Compound & Symmetry & Theory & Remark & Ratio of bulk modulus to shear modulus & Longitudinal wave velocity [km/s] & Transverse elastic wave velocity v$_{t}$ [km/s] & Average elastic wave velocity v$_{m}$ [km/s] & θ$_{D}$ [K] & κ$_{min}$ [W/(m K)] \\
\hline
Y$_{6}$P$_{5}$S & C2/m & DFT-r2SCAN & metallic, and in good metals electrons carry most of the heat & 1.40 & 6.39 & 3.87 & 4.27 & 450 & 0.98 \\